{"formula": "Au₂Hf", "sg": "No. 191", "xc": "DFT (PBEsol)", "near-Fermi-level density of states (DOS, window half-width ≈ 0.2 eV) [states/eV per atom]": 0.461, "mean carrier speed at the Fermi energy [10⁵ m/s]": 6.348}
{"formula": "AlCo₂Si", "sg": "No. 123", "xc": "PBEsol+SOC", "near-Fermi-level density of states (DOS, window half-width ≈ 0.2 eV) [states/eV per atom]": 0.391, "largest local magnetic moment (spin contribution) [μ_B]": 0.578, "largest orbital moment magnitude on any atom [μ_B]": 0.016}
{"formula": "Ta₂ZrN", "sg": "No. 129", "xc": "hybrid DFT (HSE06)", "calculated electronic band gap [eV]": 0.00}
{"formula": "CuPb2As3", "sg": "Cc", "case": "+1.5% biaxial strain in the (010) plane", "xc": "hybrid DFT (HSE06)", "near-Fermi-level density of states (DOS, window half-width ≈ 0.4 eV) [states/eV per atom]": 0.131, "strain-induced change in total energy [meV/atom]": 3.910, "mean in-plane stress σ_∥ (positive = tensile) [GPa]": 1.510}
{"formula": "TiTe2", "sg": "Fd-3m", "xc": "PET-OMAD-S (machine-learned potential)", "remark": "without LO-TO splitting", "ω_max(Γ) [cm⁻¹]": 259}
{"formula": "Ba4As5P7", "sg": "P1", "xc": "DFT (PBEsol)", "Hill shear modulus [GPa]": 21.26, "Hill-averaged Young's modulus [GPa]": 54.06, "maximum zone-centre vibrational frequency of the computational cell [cm⁻¹]": 447.1, "enthalpy of mixing ΔH_mix from the P21/c end members BaP₃ and BaAs₃ [meV/atom]": 18.90, "Poisson's ratio (Hill)": 0.271, "v_L (polycrystal) [km/s]": 3.834}
{"formula": "In₂Pd₂Sc", "sg": "No. 164", "xc": "hybrid DFT (HSE06)", "remark": "without LO-TO splitting", "ω_max(Γ) [cm⁻¹]": 215}
{"formula": "MnCa₂N₂", "sg": "No. 12", "xc": "rMS-RPBEl", "net magnetization [μB per atom]": 0.00}
{"formula": "Cu4Si", "sg": "I4/m", "xc": "DFT (r2SCAN)", "heat of formation [eV per atom]": -0.05}
{"formula": "CaHgBr2", "sg": "R-3m", "xc": "DFT (PBEsol)", "bulk modulus B [GPa]": 8}
{"formula": "LuAl₂LaO₆", "sg": "No. 156", "xc": "DFT (PBEsol)", "remark": "doubtful: the cell is unstable against strain in DFT", "stiffness matrix element C11 [GPa]": 202.1, "stiffness matrix element C12 [GPa]": 134.9, "stiffness matrix element C13 [GPa]": 66.62, "stiffness matrix element C33 [GPa]": 75.62, "stiffness matrix element C44 [GPa]": 53.77}
{"formula": "ordered K₀.₅Na₀.₅AgSe", "sg": "No. 164", "xc": "PET-OMAD-S (machine-learned potential)", "Hill shear modulus [GPa]": 16.27, "Hill-averaged Young's modulus [GPa]": 41.69, "stiffness matrix element C11 [GPa]": 88.41, "stiffness matrix element C12 [GPa]": 43.74, "stiffness matrix element C13 [GPa]": 16.45, "stiffness matrix element C33 [GPa]": 25.29}
{"formula": "Co₈N", "sg": "No. 225", "case": "cell parameters taken from Mn₈N", "xc": "DFT (PBEsol)", "lowest optical phonon frequency at Γ (imaginary shown as negative) [cm⁻¹]": 114.4}
{"formula": "BaIn2", "sg": "P63/mmc", "xc": "DFT (r2SCAN)", "atomic volume [Å³ per atom]": 33.1}
{"formula": "HfZr2O6", "sg": "Cm", "xc": "MACE-MPA-0 (machine-learned potential)", "bulk modulus B [GPa]": 140}
{"formula": "BiAsSe₃", "sg": "No. 160", "xc": "BLYP+D3(BJ)", "heat of formation [eV per atom]": -0.27}